First-principles data

YTiIr₂Al (space group I4̄m2, No. 119), neutral yttrium vacancy, 25 atoms/cell; hybrid DFT (HSE06); density of states N(E) averaged over approximately E_F ± 0.4 eV 0.508 states/eV per atom
Ti₂AlC MAX phase (space group P6₃/mmc, No. 194); rev-vdW-DF2; density of states N(E) averaged over approximately E_F ± 0.4 eV 0.407 states/eV per atom